DFT results

B2 NiMn (Pm-3m, cubic), uniaxially strained by +1.6% along [110], zero transverse strain
functional: DFT-r2SCAN
density of states within about 0.2 eV of the Fermi level: 0.519 states/eV per atom
mean Fermi velocity: 4.226 10⁵ m/s
spin polarisation near the Fermi level: -38.02 %
largest spin moment on one atom: 3.896 μB
energy relative to the unstrained cell: 2.790 meV/atom
uniaxial stress, positive in tension: 4.626 GPa

monoclinic VMoS4 (Pm, monoclinic), constrained to the ZrMoS4 lattice
functional: r2SCAN+D3(BJ)
density of states within about 0.2 eV of the Fermi level: 0.469 states/eV per atom

trigonal HfVSi2C4 (P3m1, trigonal)
functional: r2SCAN+SOC
density of states within about 0.2 eV of the Fermi level: 0.259 states/eV per atom

tetragonal ordered Hf0.5Ti0.5Au (P4mm, tetragonal), ε_biax = -2.25% in the (001) plane, all other strains zero
functional: DFT (LDA)
density of states within about 0.2 eV of the Fermi level: 0.509 states/eV per atom
mean Fermi velocity: 4.509 10⁵ m/s
energy relative to the unstrained cell: 21.89 meV/atom
mean in-plane stress, positive in tension: -9.864 GPa